{"compound": "Ti2Se3", "space_group": "R-3c, no. 167", "system": "+0.5% biaxial strain parallel to (0001)", "method": "BLYP", "density of states within about 0.2 eV of the Fermi level [states/eV per atom]": 0.746}
{"compound": "WH (tungsten monohydride)", "space_group": "P63/mmc, no. 194", "system": "-4.5% biaxial strain parallel to (0001)", "method": "LAK", "density of states within about 0.2 eV of the Fermi level [states/eV per atom]": 0.424, "mean Fermi velocity [10⁵ m/s]": 5.040, "energy relative to the unstrained cell [meV/atom]": 70.80, "mean in-plane stress, positive in tension [GPa]": -28.57}
{"compound": "Mg2NbAg3", "space_group": "P4/mmm, no. 123", "method": "r2SCAN+SOC", "density of states within about 0.2 eV of the Fermi level [states/eV per atom]": 0.466}
{"compound": "Pt3Au5", "space_group": "R-3m", "method": "DFT-PBEsol", "remark": "doubtful", "density of states within about 0.2 eV of the Fermi level [states/eV per atom]": 0.479}
{"compound": "NbAuPd", "space_group": "Cmme", "method": "rMS-RPBEl", "density of states within about 0.2 eV of the Fermi level [states/eV per atom]": 0.671}
{"compound": "PdAg8", "space_group": "I4/mmm, no. 139", "method": "r2SCAN+rVV10", "density of states within about 0.2 eV of the Fermi level [states/eV per atom]": 0.245}
{"compound": "NbMo", "space_group": "Cmmm, no. 65", "method": "DFT-HSE06", "density of states within about 0.2 eV of the Fermi level [states/eV per atom]": 0.548, "mean Fermi velocity [10⁵ m/s]": 8.373}
{"compound": "Ti3Co2In3", "space_group": "P-62m", "system": "on the lattice of Zr3Co2In3", "method": "DFT-r2SCAN", "density of states within about 0.2 eV of the Fermi level [states/eV per atom]": 0.634}
{"compound": "AuCu2In", "space_group": "P4/mmm, no. 123", "method": "TPSS", "density of states within about 0.2 eV of the Fermi level [states/eV per atom]": 0.276}
{"compound": "SrAgO2", "space_group": "P4/mmm, no. 123", "system": "uniaxial strain ε = +1.6% along [001]", "method": "r2SCAN+D4", "density of states within about 0.2 eV of the Fermi level [states/eV per atom]": 0.149, "energy relative to the unstrained cell [meV/atom]": 1.609, "uniaxial stress, positive in tension [GPa]": 2.165}
{"compound": "HfZr3C", "space_group": "Pm-3m, no. 221", "system": "at the lattice parameters of HfZr3O", "method": "DFT-PBEsol", "density of states within about 0.2 eV of the Fermi level [states/eV per atom]": 1.027}
{"compound": "Ag3Sb", "space_group": "Pmmn, no. 59", "method": "r2SCAN+SOC", "density of states within about 0.2 eV of the Fermi level [states/eV per atom]": 0.184}
{"compound": "Zr3Ta3SiAs2", "space_group": "P-62m", "method": "AM05", "density of states within about 0.2 eV of the Fermi level [states/eV per atom]": 1.111}
{"compound": "eta-Ti3N2", "space_group": "R-3m", "method": "SOGGA", "density of states within about 0.2 eV of the Fermi level [states/eV per atom]": 0.527}
{"compound": "Cu2AgSn2", "space_group": "P-3m1, no. 164", "method": "SOGGA", "remark": "doubtful", "density of states within about 0.2 eV of the Fermi level [states/eV per atom]": 0.382}
{"compound": "LuZr2N3", "space_group": "I4/mmm", "method": "DFT-HSE06", "density of states within about 0.2 eV of the Fermi level [states/eV per atom]": 0.195}
{"compound": "Sr2Pd", "space_group": "I4/mcm, no. 140", "method": "LDA (VWN)", "density of states within about 0.2 eV of the Fermi level [states/eV per atom]": 0.480}
{"compound": "Mo2IrNi", "space_group": "Pmmm", "method": "DFT (LDA)", "density of states within about 0.2 eV of the Fermi level [states/eV per atom]": 0.750, "mean Fermi velocity [10⁵ m/s]": 3.778}
{"compound": "ScTe", "space_group": "P63/mmc", "system": "-0.8% biaxial strain in the (0001) plane", "method": "DFT-HSE06", "density of states within about 0.2 eV of the Fermi level [states/eV per atom]": 0.435, "energy relative to the unstrained cell [meV/atom]": 0.873, "mean in-plane stress, positive in tension [GPa]": -0.679}
{"compound": "Ba2RuCuN", "space_group": "P4/mmm, no. 123", "method": "DFT (LDA)", "density of states within about 0.2 eV of the Fermi level [states/eV per atom]": 0.383}
{"compound": "Hf2ZrCN2", "space_group": "I4mm, no. 107", "method": "DFT-HSE06", "density of states within about 0.2 eV of the Fermi level [states/eV per atom]": 0.200}
{"compound": "SrRhNi", "space_group": "Imma, no. 74", "method": "vdW-DF3-opt1", "density of states within about 0.2 eV of the Fermi level [states/eV per atom]": 0.822}
{"compound": "La2PtCu", "space_group": "Amm2, no. 38", "system": "biaxially strained by -3.6% in the (100) plane, cell otherwise fixed", "method": "DFT-r2SCAN", "density of states within about 0.2 eV of the Fermi level [states/eV per atom]": 0.862, "mean Fermi velocity [10⁵ m/s]": 3.990, "energy relative to the unstrained cell [meV/atom]": 32.34, "mean in-plane stress, positive in tension [GPa]": -6.184}
{"compound": "Mo2SbP", "space_group": "Pmn21", "method": "AM05", "density of states within about 0.2 eV of the Fermi level [states/eV per atom]": 0.566}